Calculated properties

At the PBEsol (partly with r²SCAN force constants) + T-matrix and Boltzmann transport level, In incorporated on the C sublattice (In_C) in 4H-silicon carbide (P63mc) (4H polytype, hexagonal (h) C site, charge -1, no free-carrier scattering, 1e20 defects/cm³) (remark: the same calculation in r2SCAN missed its lab check on dopants that give free carriers; the defect's scattering is probably a little low; from a small supercell, whose images affect the defect strongly) shows a mode-averaged phonon-defect scattering rate at ν = 2 THz of 3.3 ns⁻¹, a mode-averaged phonon-defect scattering rate at ν = 3 THz of 220 ns⁻¹, a mode-averaged phonon-defect scattering rate at ν = 4 THz of 150 ns⁻¹, a mode-averaged phonon-defect scattering rate at ν = 6 THz of 58 ns⁻¹, a mode-averaged phonon-defect scattering rate at ν = 8 THz of 160 ns⁻¹ and a mode-averaged phonon-defect scattering rate at ν = 12 THz of 140 ns⁻¹.